Ba3NiO4 (space group I4/mmm) by r2SCAN+rVV10 (remark: doubtful) -> electron effective mass 0.77 m0
ordered Ba0.5Sr0.5O2 (space group Pmmm), 1 + 1 superlattice by DFT (r2SCAN) -> enthalpy of formation -2.01 eV/atom
Ir6Zn3Al2Ga (space group Immm), +1.2% shear strain between [001] and [010] by DFT (PBEsol) -> mean density of states in a window of roughly ±0.4 eV centred on E_F 0.314 states/eV per atom, strain energy 0.809 meV per atom, σ_shear 1.607 GPa
RbAlBr3Cl3 (space group P1) by MACE-MPA-0 (machine-learned potential) -> volume 39.8 Å³/atom
ordered MgSe0.6Te0.4 (space group Imm2) by hybrid DFT (HSE06) -> computed energy gap 2.73 eV
CaHgO2 (space group R-3m) by DFT (r2SCAN) -> volume 17.5 Å³/atom
CdPtSn2O6 (space group Cmmm), at 3 GPa by DFT (PBEsol) (remark: without LO-TO splitting) -> highest-frequency Γ mode without LO–TO splitting 722 1/cm
TiCo2Ni (space group P4/mmm) by DFT (PBEsol) -> polycrystalline longitudinal sound velocity 6.581 km/s, shear sound speed (polycrystalline) 3.603 km/s, Debye temperature (elastic) 534.9 K